Calculated properties

Crystal	Symmetry	System	Functional	Remark	¹⁷⁷Hf Fermi contact hyperfine interaction [MHz]	Axial part (A∥ − A_iso)/2 of the ¹⁷⁷Hf hyperfine tensor [MHz]
polar orthorhombic HfO2	Pca21	complex formed by tantalum on the hafnium site and yttrium on the hafnium site (TaHf–YHf), charge -1, spin 1/2, about C1 symmetry, nucleus: Hf with 7 O at 2.04 to 2.23 Å, 3.45 Å from the atom with the most spin	DD-PBE0 on HSE06 geometries	hardly checked against measurements for such a metal; the electron may be partly the host's own; the isotropic part lacks core polarization	15.9	-0.33